DFT results

m-zirconia, defect pair of silicon at the zirconium position and hafnium at the zirconium position, in the q = 0 charge state | r2SCAN meta-GGA (remark: such values missed their lab check) | initial-state O 1s core-level shift ΔEB with respect to the perfect crystal for the atom at 2.9 Å from the defect centre -0.02 eV | initial-state O 1s core-level binding-energy shift relative to the perfect crystal (single atom 3.1 Å from the defect center, lower value of the 2 inequivalent sites at that distance) -0.62 eV | O 1s BE(defective) − BE(pristine), initial state only, single atom, higher-valued of 2 kinds of site at 3.1 Å from the defect centre 0.57 eV | initial-state O 1s core-level shift ΔEB with respect to the perfect crystal for the atom at 3.4 Å from the defect centre -0.12 eV | initial-state O 1s core-level shift ΔEB with respect to the perfect crystal for the atom at 3.8 Å from the defect centre 0.01 eV | initial-state O 1s core-level shift ΔEB with respect to the perfect crystal for the atom at 4.2 Å from the defect centre -0.44 eV
HfZrO4 (HZO) [Pc, No. 7], defect pair of tungsten at the hafnium position and silicon at the hafnium position, polar o-phase, (001) planes stacked Hf/Zr/Hf/Zr, q = +2 | r2SCAN meta-GGA (remark: such values missed their lab check) | initial-state O 1s core-level shift ΔEB with respect to the perfect crystal for the atom at 4.2 Å from the defect centre 0.16 eV
baddeleyite-type hafnium oxide, defect pair of zirconium at the hafnium position and niobium at the hafnium position, in the q = +1 charge state | r2SCAN meta-GGA (remark: such values missed their lab check) | initial-state O 1s core-level binding-energy shift relative to the perfect crystal (single atom 3.0 Å from the defect center, lower value of the 2 inequivalent sites at that distance) 0.27 eV | O 1s BE(defective) − BE(pristine), initial state only, single atom, higher-valued of 2 kinds of site at 3.0 Å from the defect centre 0.71 eV | initial-state O 1s core-level shift ΔEB with respect to the perfect crystal for the atom at 3.1 Å from the defect centre 0.22 eV | initial-state O 1s core-level shift ΔEB with respect to the perfect crystal for the atom at 3.2 Å from the defect centre 0.53 eV | initial-state O 1s core-level shift ΔEB with respect to the perfect crystal for the atom at 3.7 Å from the defect centre 0.23 eV | initial-state O 1s core-level shift ΔEB with respect to the perfect crystal for the atom at 3.9 Å from the defect centre 0.23 eV